DFT results

(110) La6Co2N surface (#12), 3.7 Å thick
functional: HSE06
remark: doubtful: it includes the strain energy of another functional's geometry
surface energy: 0.69 J/m²

(010) In2Ga3P4As surface (#8), 8.0 Å thick
functional: PBEsol
surface energy: 0.70 J/m²

(010) Ti3Se surface (#63), 9.4 Å thick
functional: HSE06
remark: doubtful: it includes the strain energy of another functional's geometry
surface energy: 2.17 J/m²

Ca4AuAgN2 (Amm2), (010) surface, 5.3 Å film
functional: r2SCAN+D3(BJ)-ATM
surface energy: 1.39 J/m²

(101) t-HfO2 surface, 5.8 Å thick
functional: LDA
remark: doubtful: it includes the strain energy of another functional's geometry
surface energy: 1.55 J/m²

(110) Ag2GeS2Se surface (#36), 18.0 Å thick
functional: LDA
remark: doubtful: it includes the strain energy of another functional's geometry
surface energy: 0.38 J/m²

(100) K3OBr surface (#127), 14.5 Å thick
functional: mBEEF
remark: doubtful: it includes the strain energy of another functional's geometry
surface energy: 0.29 J/m²

(001) BaSr2Pd surface (#63), 15.5 Å thick
functional: HSE06
remark: doubtful: it includes the strain energy of another functional's geometry
surface energy: 0.33 J/m²

(001) SrAgVTe3 surface (#11), 9.4 Å thick
functional: PBEsol
surface energy: 0.35 J/m²

Ca2Ni2Zn (Immm), (100) surface, 6.1 Å film
functional: PET-OMat-S (machine-learned potential)
surface energy: 0.89 J/m²

(110) MgCdSSe surface (#123), 16.3 Å thick
functional: vdW-DF3-opt1
remark: doubtful: it includes the strain energy of another functional's geometry
surface energy: 0.40 J/m²

(001) VPd surface (#129), 5.9 Å thick
functional: PET-OMat-S (machine-learned potential)
surface energy: 1.40 J/m²

HfTi3As2P2 (P3m1), (11-20) surface, 3.6 Å film
functional: PET-MAD-S 1.6 (machine-learned potential)
surface energy: 1.39 J/m²

Ir2PtNiAl4 (P4mm), (110) surface, 4.2 Å film
functional: r2SCAN+rVV10
surface energy: 2.22 J/m²

TaPtNiCu (I-4m2), (100) surface, 7.5 Å film
functional: SevenNet-0 (machine-learned potential)
surface energy: 1.56 J/m²

(110) Cs2AgIrCl6 surface (#225), 14.2 Å thick
functional: r2SCAN+SOC
remark: doubtful: it includes the strain energy of another functional's geometry
surface energy: 0.28 J/m²

(010) MgHgS2 surface (#26), 21.0 Å thick
functional: rSCAN
remark: doubtful: it includes the strain energy of another functional's geometry
surface energy: 0.26 J/m²

Pb2SeTe (I41/amd), (100) surface, 9.4 Å film
functional: r2SCAN
surface energy: 0.22 J/m²

(10-11) Mo3N2 surface (#166), 7.3 Å thick
functional: PBEsol
surface energy: 2.78 J/m²

Mg4Rh5Ge (P4/mmm), (110) surface, 6.5 Å film
functional: BLYP
remark: doubtful: it includes the strain energy of another functional's geometry
surface energy: 1.12 J/m²

(100) Ir3Zn surface (#44), 4.1 Å thick
functional: LDA
remark: doubtful: it includes the strain energy of another functional's geometry
surface energy: 3.52 J/m²

(001) Ti2Ge surface (#139), 14.3 Å thick
functional: r2SCAN
surface energy: 1.63 J/m²

(010) CaO2 surface (#15), 7.1 Å thick
functional: r2SCAN
surface energy: 1.39 J/m²

(110) NbCo3Al2 surface (#123), 7.8 Å thick
functional: PBEsol
surface energy: 2.60 J/m²

Ba3SiCl2 (Immm), (100) surface, 11.7 Å film
functional: PET-OMAD-S+D3(BJ) (machine-learned potential)
surface energy: 0.68 J/m²

(001) Pt8PdAl2 surface (#12), 11.9 Å thick
functional: r2SCAN+SOC
surface energy: 1.95 J/m²

(10-10) Mg3Y3RhPd2 surface (#189), 19.0 Å thick
functional: r2SCAN
surface energy: 1.17 J/m²

(110) LaGaSe2 surface (#26), 10.2 Å thick
functional: PBEsol
surface energy: 0.73 J/m²

HoNiBi (F-43m), (110) surface, 4.5 Å film
functional: PBEsol
surface energy: 1.04 J/m²

(010) RhNi3Si2 surface (#26), 13.8 Å thick
functional: SevenNet-l3i5 (machine-learned potential)
surface energy: 1.84 J/m²

(101) V5Cr4Zn surface (#123), 5.7 Å thick
functional: MACE-MPA-0 (machine-learned potential)
surface energy: 2.82 J/m²

(110) TiTa4Mo5 surface (#123), 6.8 Å thick
functional: PET-OMAD-S (machine-learned potential)
surface energy: 2.78 J/m²